GeHg2Te4 (I-4), ε_biax = -3% in the (100) plane / GAM / atomic volume: 36.4 Å³ per atom